First-principles data

1. a-In-Si-O (In:Si = 5:1) containing an H_i defect, 155-atom cell, configuration 1: r2SCAN meta-GGA (remark: a learned potential made the glass; not checked against measurements) ⟨E⟩ over all O sites minus E of the most stable configuration found, charge state +1 0.86 eV, SD of the energy over all O sites, q = +1 0.46 eV
2. a-Sn-Zn-O (Sn:Zn = 1:1) containing an H_i defect, 155-atom cell, configuration 3: r2SCAN meta-GGA (remark: a learned potential made the glass; not checked against measurements) ⟨E⟩ over all O sites minus E of the most stable configuration found, charge state +1 0.66 eV, SD of the energy over all O sites, q = +1 0.32 eV